{"formula": "bare Ta(110)", "case": "surface Ta atom (bonded to 10 Ta, and to 2 Cl of the adsorbate; 0.2 Å above the adsorbate-free surface's top heavy atom; one of 2 alike) beside the adsorbed product of the step TiCl3* → TiCl2* + Cl* (earlier: TiCl4 dissociates at its bond to Cl), coverage 0.81 per nm²", "xc": "RPBE ΔSCF on r²SCAN+rVV10 geometries", "remark": "its lab check passed, but had no case like this; may be in another magnetic state; the product may have lower forms", "Ta 4f7/2 core-level binding energy relative to E_F (calibrated against one experimental peak) [eV]": 22.33, "Ta 4f7/2 BE shift from the substrate signal [eV]": 0.76}
{"formula": "clean (100) facet of the cubic polymorph of TaN (distorted structure)", "case": "surface Ta atom (bonded to 4 N, and to Cl of the adsorbate; 0.7 Å below the adsorbate-free surface's top heavy atom) beside reacted SiCl2 (split into ClSi (on N and Ta) and Cl (on Ta)), coverage 0.65 × 10¹⁴ cm⁻²", "xc": "RPBE ΔSCF on r²SCAN+rVV10 geometries", "remark": "its lab check passed, but had no case like this; the thin slab distorts; the surface is metastable, as it has a lower form; includes a rearrangement of the slab; the slab is probably too thin, so it may be 0.4 eV off; its calibration, in a metal, may not carry over; other products may be lower", "Ta 4f7/2 core-level binding energy relative to E_F (calibrated against one experimental peak) [eV]": 23.27}